Simulation summary

According to r2SCAN, the Sn_Sb defect in ordered Al₀.₇₅Ga₀.₂₅Sb₀.₇₅As₀.₂₅ (R3m, rhombohedral) (with 8.33% tin) has a computed maximum gap around the Fermi energy of 0.404 eV and a computed E_gap (HOMO-LUMO) of 0.000 eV.